Simulation summary

r²SCAN+rVV10 run on Ag2Ba2Se3 (P-1, No. 2), cadmium substituting for silver (CdAg) (site 2 of 2), 1 out of 8 (remark: doubtful: it includes the strain energy of another functional's geometry) finished: substitution energy = 0.64 eV